DFT results

rev-vdW-DF2 run on Pt4Mg8YCaSr2 (Cm) finished: computed E_g = 0.00 eV
r2SCAN+SOC run on intermetallic Sc2RhPd (110) surface (P4/mmm), 11.3 Å thick film finished: DOS within ~0.2 eV of E_F = 0.602 states/eV per atom
HSE06+D3(BJ) run on Ti3Hf3TeS5Se6 (P31m), near configuration (remark: doubtful: it includes the strain energy of another functional's geometry) finished: E_int of the pair (< 0 for attraction) = -0.027 eV
EV93 run on SrScPt2In (I-4m2), Cd substituting for In, 1 in 5 finished: DOS within ~0.4 eV of E_F = 0.639 states/eV per atom
GGA-PBEsol run on zirconium trialuminide (C2/m), Hf on the Zr site, on 1 of 8 sublattice sites finished: DOS within ~0.4 eV of E_F = 0.263 states/eV per atom
GGA-PBEsol run on intermetallic V3Mn2Al2 (R-3m) finished: magnetic moment = 0.13 μ_B/atom
HSEsol run on magnesium niobium oxide (Mg3Nb6O11) (P-3m1), Mo on the Nb site, on 1 of 12 sublattice sites (remark: doubtful: the run may have ended in a false, metastable or unconverged electronic or spin state) finished: computed ε(lowest unoccupied) − ε(highest occupied) = 0.000 eV, net spin magnetization integrated over the cell = 0.500 Bohr magnetons, maximum site-projected spin moment = 0.302 Bohr magnetons
r²SCAN run on SnCdCu2S2Se2 (Fmm2) finished: lattice parameter along the a axis = 8.076 Å, lattice parameter b = 8.079 Å, c lattice constant = 11.19 Å
GGA-PBEsol run on InSc4C2S (P-6m2), Zn on the In site, on 1 of 4 sublattice sites finished: DOS within ~0.4 eV of E_F = 0.400 states/eV per atom
rMS-RPBEl run on scandium silicide (Sc5Si3) (P6_3/mcm), In on the Si site, on 1 of 12 sublattice sites (remark: doubtful: it includes the strain energy of another functional's geometry) finished: ΔE_sub = 1.17 eV
vdW-DF3-opt2 run on hafnium nickel silicide (Hf3Ni2Si4) (C2/m) finished: DOS within ~0.4 eV of E_F = 0.369 states/eV per atom
r2SCAN+D3(BJ)-ATM run on dihafnium nitride (Pnnm) finished: enthalpy of formation = -1.39 eV atom⁻¹
GGA-PBEsol run on SrSbVO5 (P-1) finished: cell volume per atom = 15.4 Å³/atom
WC run on Sr2Zr3O8 (C2/m), S substituting for O (site 1 of 3), 1 in 16 (remark: doubtful: it includes the strain energy of another functional's geometry) finished: ΔE_sub = 2.86 eV
HSE run on delta-hafnium(III) nitride, Pd on the Hf site, on 1 of 16 sublattice sites (remark: doubtful) finished: ΔE_sub = 3.70 eV
r²SCAN run on MnCuPt8Pd6 (Cmmm) finished: magnetic moment = 0.36 μ_B/atom
r2SCAN+rVV10 run on VRu2Si (P4/mmm), Mo substituting for V, 1 in 8 (remark: doubtful) finished: DOS within ~0.4 eV of E_F = 0.670 states/eV per atom, spin polarization near the Fermi level = 62.60 %
r2SCAN+SOC run on intermetallic HfTiZnGa (100) surface (I-4m2), 8.2 Å thick film finished: DOS within ~0.2 eV of E_F = 1.000 states/eV per atom
PBEsol+DMFT run on nickel gold selenide (Ni2AuSe3) (P-3m1) finished: largest persistent d-electron local moment in the paramagnet = 0.082 Bohr magnetons, highest instantaneous on-site magnetic moment of the d electrons = 1.081 Bohr magnetons
HSE run on Au2KPSe4 (I222) finished: computed largest gap near E_F = 1.763 eV, computed ε(lowest unoccupied) − ε(highest occupied) = 1.763 eV
HSE12+SOC run on hafnium tantalum molybdenum carbide (HfTa2MoC4) (C2/m), (010) surface, 6.3 Å thick film finished: DOS within ~0.2 eV of E_F = 0.245 states/eV per atom
r²SCAN run on barium platinum arsenide (BaPt2As2) (I4/mmm), neutral H interstitial, 25-atom simulation cell finished: largest displacement of a host atom = 0.100 Å
HSE run on Nb5B2P (Fmmm) finished: DOS within ~0.4 eV of E_F = 0.204 states/eV per atom
HSE run on titanium gallium carbide (Ti2GaC) (R-3m), neutral C-site vacancy, 28-atom supercell, referenced to the pure elements (remark: doubtful: it includes the strain energy of another functional's geometry) finished: E_f = 3.58 eV
r²SCAN run on In4Sb3Se (I-42m), Ge on the Sb site (site 2 of 2), on 1 of 12 sublattice sites finished: DOS within ~0.4 eV of E_F = 0.256 states/eV per atom
PET-MAD-S 1.6 (machine-learned potential) run on intermetallic FeAl6 (Cmcm), Ta on the Al site (site 2 of 3), on 1 of 24 sublattice sites finished: ΔE_sub = 0.21 eV
GGA-PBEsol run on Nb4AuSiC2 (P-6m2) finished: cell volume per atom = 14.2 Å³/atom
HSE run on lanthanum zinc silicide (LaZn3Si) (I4mm), (100) surface, 8.3 Å thick film (remark: doubtful: it includes the strain energy of another functional's geometry) finished: γ_surf = 1.24 J/m²
HISS run on intermetallic MgPtAl5 (P4/mmm), neutral Mg-on-Pt antisite, 28-atom simulation cell finished: DOS within ~0.4 eV of E_F = 0.276 states/eV per atom
BEEF-vdW run on MgAu6Zn5 (Immm), (001) surface, 6.6 Å film finished: workfunction = 4.80 eV
GGA-PBEsol run on RbCrF6 (R-3), (11-20) surface, 11.3 Å film finished: average distance from each atom to its closest neighbor = 1.907 Å, slab thickness d between the centres of the outermost atoms = 10.32 Å, shortest interatomic distance d_min = 1.748 Å
TM run on L10 PtCo (P4/mmm), Ir on the Pt site, 25% Ir doping finished: DOS within ~0.4 eV of E_F = 1.122 states/eV per atom, spin polarization near the Fermi level = -31.82 %, net spin magnetization integrated over the cell = 9 Bohr magnetons, maximum site-projected spin moment = 1.854 Bohr magnetons